monoclinic HfO2 (P21/c), S on O's site, on the O site with 3 Hf neighbours at a mean 2.08 Å, net spin 0 μB at charge +6 and 1 μB at charge +5, in a metastable form at charge +6 by r2SCAN (remark: it has rearranged away from the named sites; the same atoms are lower as another defect; one charge is never the lowest (negative U); an unsure charge correction; one vibration describes it poorly; from an extrapolated curve; such values missed their lab check) → HR factor, q = +6, starting at the q = +5 geometry 39
alpha-quartz SiO₂, point defect P(O), net spin moment: 1 μB for charge +2, 2 μB for charge +1, metastable defect configuration for charge +2 by DD-r2SCAN (remark: it has rearranged away from the named sites; the spin is unsure; one vibration describes it poorly; such values missed their lab check) → HR factor, q = +2, starting at the q = +1 geometry 58, effective phonon energy ħΩ in charge state +2, along the +2/+1 configuration coordinate 43 meV, HR factor, q = +1, starting at the q = +2 geometry 180, effective phonon energy ħΩ in charge state +1, along the +2/+1 configuration coordinate 16 meV, emission FWHM at 0 K for electron capture in charge state +2 0.66 eV